First-principles data

| Compound | Symmetry | System | Theory | Remark | Result |
|---|---|---|---|---|---|
| alpha-GaN | - | hydrogen-nitrogen pair ($\mathrm{H_{i}}$–$\mathrm{N_{i}}$), net spin 1 μB at charge +1 and 0 μB at charge 0 | hybrid DFT (HSE06) | - | ε(+/0) − E$_{v}$ 1.73 eV; E$_{c}$ − ε(+/0) 1.49 eV |
| ordered Mg$_{0.5}$Zn$_{0.5}$Se | #115 | interstitial tungsten atom ($\mathrm{W_{i}}$), an ordered alloy | DD-RSH-CAM | a lower state may be missing; spin-orbit coupling matters here, and is left out; less sure for a partly filled d or f shell; a charge may not be stable; this method missed its lab check | ε(0/-) − E$_{v}$ 3.67 eV; E$_{c}$ − ε(0/-) 0.08 eV |
| monoclinic HfO2 | P21/c | Ca on Hf's site next to a vacancy of O, on the O site with 3 Hf neighbours at a mean 2.08 Å, net spin 1 μB at charge -1 and 0 μB at charge -2, in a metastable form at charge -2 | DFT (r2SCAN) | this method missed its lab check | ε(-/2-) − E$_{v}$ 4.22 eV; E$_{c}$ − ε(-/2-) 0.37 eV |
| zircon-type HfSiO$_{4}$ | - | selenium at the oxygen position ($\mathrm{Se_{O}}$) | r2SCAN with HSE06 band edges | an unsure finite-size correction; a charge may not be stable; the host's gap may be too narrow | ε(6+/5+) − E$_{v}$ 1.16 eV; E$_{c}$ − ε(6+/5+) 6.08 eV; ε(5+/4+) − E$_{v}$ 1.34 eV; E$_{c}$ − ε(5+/4+) 5.90 eV |
| ordered Ga$_{0.125}$Al$_{0.875}$N | #8 | interstitial chromium atom ($\mathrm{Cr_{i}}$), an ordered alloy | r2SCAN with HSE06 band edges | a lower state may be missing; less sure for a partly filled d or f shell; a charge may not be stable; the host's gap may be too narrow | ε(0/2-) − E$_{v}$ 5.09 eV; E$_{c}$ − ε(0/2-) 0.14 eV |
| β-Ga2O3 | C2/m | Ca on Ga's site next to a vacancy of Ga, on the Ga site with 4 O neighbours at a mean 1.84 Å and the Ga site with 6 O neighbours at a mean 2.00 Å, net spin 1 μB at charge -1 and 0 μB at charge -2 | DFT (r2SCAN) | one charge is never the lowest (negative U); this method missed its lab check | ε(-/2-) − E$_{v}$ 1.54 eV; E$_{c}$ − ε(-/2-) 1.48 eV |
| zircon-type ZrSiO$_{4}$ | - | rhenium at the silicon position ($\mathrm{Re_{Si}}$) | r2SCAN with HSE06 band edges | spin-orbit coupling matters here, and is left out; less sure for a partly filled d or f shell; the host's gap may be too narrow | ε(3+/2+) − E$_{v}$ 1.60 eV; E$_{c}$ − ε(3+/2+) 4.85 eV; ε(2+/+) − E$_{v}$ 2.47 eV; E$_{c}$ − ε(2+/+) 3.98 eV; ε(+/0) − E$_{v}$ 3.80 eV; E$_{c}$ − ε(+/0) 2.65 eV |
| fluorite CeO2 | - | Au-on-Ce substitution | hybrid DFT (HSE06) | spin-orbit coupling matters here, and is left out; less sure for a partly filled d or f shell; r2SCAN misplaces the host's 4f levels; a lower state may be missing; the host's gap may be too narrow | ε(-/3-) − E$_{v}$ 3.13 eV; E$_{c}$ − ε(-/3-) 0.50 eV |